{"compound": "rock-salt MgO:Sc with 2 Sc_Mg and 1 Mg vacancy in 16 formula units", "system": "lowest arrangement found, stress-free, space group Fmm2, pseudocubic axes a ≤ b ≤ c", "method": "r2SCAN+rVV10", "remark": "this method missed its lab check", "soft-mode frequency along a [cm-1]": 344, "soft-mode frequency along b [cm-1]": 344, "soft-mode frequency along c [cm-1]": 334, "soft-mode share of the ionic permittivity along a": 0.11, "soft-mode share of the ionic permittivity along b": 0.11, "soft-mode share of the ionic permittivity along c": 0.11}
{"compound": "perovskite KTaO₃ with 1 K replaced by Na in a supercell of 8 formula units", "system": "stress-free, space group Pm-3m, pseudocubic axes a ≤ b ≤ c", "method": "PBEsol", "remark": "the same calculation in r2SCAN+rVV10 missed its lab check; the soft mode is very sensitive to the pseudopotentials", "soft-mode frequency along a [cm-1]": 66, "soft-mode frequency along b [cm-1]": 66, "soft-mode frequency along c [cm-1]": 66, "soft-mode share of the ionic permittivity along a": 0.91, "soft-mode share of the ionic permittivity along b": 0.91, "soft-mode share of the ionic permittivity along c": 0.91}
{"compound": "TiO₂ in the rutile structure with Ti partially replaced by Ta and Li (3 and 1, respectively, in 16 formula units)", "system": "minimum-energy configuration among those examined, no residual stress, sp. gr. Cm, rutile parent-cell axes (a ≤ b)", "method": "LDA", "remark": "the same calculation in r2SCAN+rVV10 missed its lab check; the rutile cell can't hold a distortion that may lower it; functionals disagree on how polar it is; the cell is polar, so this may be a frozen ferroelectric's response; undoped rutile TiO2 comes out much too soft", "soft-mode frequency along a [cm-1]": 55, "soft-mode frequency along b [cm-1]": 55, "soft-mode frequency along c [cm-1]": 40, "soft-mode share of the ionic permittivity along a": 0.17, "soft-mode share of the ionic permittivity along b": 0.17, "soft-mode share of the ionic permittivity along c": 0.79}
{"compound": "a (111) superlattice of perovskite BaTiO3 and BaZrO3", "system": "3 and 1 cation planes in turn, stress-free, space group Cm, pseudocubic axes a ≤ b ≤ c", "method": "r2SCAN+rVV10", "remark": "this method missed its lab check; functionals give different space groups; the cell is polar, so this may be a frozen ferroelectric's response", "soft-mode frequency along a [cm-1]": 96, "soft-mode frequency along b [cm-1]": 96, "soft-mode frequency along c [cm-1]": 158, "soft-mode share of the ionic permittivity along a": 0.15, "soft-mode share of the ionic permittivity along b": 0.15, "soft-mode share of the ionic permittivity along c": 0.23}
{"compound": "rutile TiO2 with 4 Mg for Ti and 8 Sb for Ti in 12 formula units", "system": "lowest arrangement found, stress-free, space group P42/mnm, the ideal rutile cell's axes a ≤ b", "method": "PBEsol", "remark": "the same calculation in r2SCAN+rVV10 missed its lab check; undoped rutile TiO2 comes out much too soft", "soft-mode frequency along a [cm-1]": 251, "soft-mode frequency along b [cm-1]": 251, "soft-mode frequency along c [cm-1]": 473, "soft-mode share of the ionic permittivity along a": 0.23, "soft-mode share of the ionic permittivity along b": 0.23, "soft-mode share of the ionic permittivity along c": 0.94}
{"compound": "Sr₅Ti₄O₁₃:Ca (Ruddlesden-Popper structure, 1 Ca in place of Sr per 2 f.u.)", "system": "σ = 0, P1, ideal-RP-cell axes, a ≤ b", "method": "r2SCAN+rVV10", "remark": "this method missed its lab check; the cell is polar, so this may be a frozen ferroelectric's response", "soft-mode frequency along a [cm-1]": 57, "soft-mode frequency along b [cm-1]": 59, "soft-mode frequency along c [cm-1]": 180, "soft-mode share of the ionic permittivity along a": 0.28, "soft-mode share of the ionic permittivity along b": 0.14, "soft-mode share of the ionic permittivity along c": 0.19}
{"compound": "TiO₂ in the rutile structure with Ti partially replaced by Zn and Ta (4 and 8, respectively, in 12 formula units)", "system": "most stable configuration found, fully relaxed, P42/mnm symmetry, ideal rutile axes, a ≤ b", "method": "PBEsol", "remark": "the same calculation in r2SCAN+rVV10 missed its lab check; undoped rutile TiO2 comes out much too soft", "soft-mode frequency along a [cm-1]": 151, "soft-mode frequency along b [cm-1]": 151, "soft-mode frequency along c [cm-1]": 204, "soft-mode share of the ionic permittivity along a": 0.19, "soft-mode share of the ionic permittivity along b": 0.19, "soft-mode share of the ionic permittivity along c": 0.16}
{"compound": "RP Sr₃Ti₂O₇", "system": "(001)-oriented film under -1% biaxial strain, space group I4/mmm, axes of the ideal Ruddlesden-Popper cell with a ≤ b", "method": "PBEsol", "remark": "the same calculation in r2SCAN+rVV10 missed its lab check; r2SCAN+rVV10 missed a lab check of how strain shifts anatase's soft mode", "soft-mode frequency along a [cm-1]": 100, "soft-mode frequency along b [cm-1]": 100, "soft-mode share of the ionic permittivity along a": 0.11, "soft-mode share of the ionic permittivity along b": 0.11}